DFT results

Calculations on CrB-type YSi (space group Cmcm) (species: N2 O2) with DFT (r2SCAN) yield a −ΔE_rxn for N₂ uptake of 4.63 eV per molecule, a first-step N₂ uptake by mass of 4.8 %, a −ΔE_rxn for O₂ uptake of 10.78 eV per molecule and a first-step O₂ uptake by mass of 8.2 %.
Calculations on La₄Ni₃Rh (space group Pmm2) (species: N2 O2) with DFT (r2SCAN) yield a −ΔE_rxn for N₂ uptake of 5.67 eV per molecule, a first-step N₂ uptake by mass of 2.3 %, a −ΔE_rxn for O₂ uptake of 11.97 eV per molecule and a first-step O₂ uptake by mass of 3.9 %.
Calculations on Ti6Ni7Ga16 (space group Fm-3m) (species: N2) with DFT (r2SCAN) yield a −ΔE_rxn for N₂ uptake of 6.99 eV per molecule and a first-step N₂ uptake by mass of 1.1 %.